We ran the study of doping limits (r2SCAN, against HSE06's band edges) on SrZrO3 in Pnma and found that its n-type dopability limit below the conduction-band minimum (CBM) is -0.37 eV.

When Zn8Ge4Si4BiP15(02-1) in P1 is calculated with r2SCAN (remark: may be polar), the surface formation energy is 0.94 J/m2.

When Hf36ZnSi17C18 in P-6m2 is calculated with r2SCAN, the shear modulus of elasticity is 114 GPa and the E-modulus is 280 GPa.

When YAgTe2 in P-421m is calculated with r2SCAN+rVV10, the formation energy of the most stable exchange antisite pair is 1.00 eV.

When MgBeTe2(102) in I-42d is calculated with r2SCAN (remark: on (102), next to Be and Te), the Ea(H2(g) dissociative adsorption, r2SCAN) is 1.272 eV.

When Cu2Mg28AlSbO32 in Cmmm is calculated with r2SCANh, the net magnetic moment μ is 0.00 μB per atom.

When Pr2CuGa7 in P4mm is calculated with r2SCAN, the shear modulus of elasticity is 38 GPa and the E-modulus is 99 GPa.

When the (100) surface of NaBiCl4 in P2/c (slab: large) is calculated with the study of adsorption in HSE06 (starting from r2SCAN's structures), the energy of adsorption of N2 from the Heyd–Scuseria–Ernzerhof (HSE06) functional is -0.01 eV.

We ran DD-r2SCANH with spin-orbit coupling on ZrSiO4 in I41/amd and found that its calculated VBM–CBM gap is 7.71 eV. In experiments on it, the band gap is 6.5 eV (body-centred tetragonal, approximate).

When Hf5Te4 in I4/m is calculated with r2SCAN, the shear modulus of elasticity is 37 GPa and the E-modulus is 98 GPa.

When the (100) surface of Hf4NbN5 in I4/m is calculated with PBEsol, the surface formation energy is 2.18 J/m2.

When CsYSe4(111) in P4/nbm is calculated with r2SCAN, the surface formation energy is 0.38 J/m2.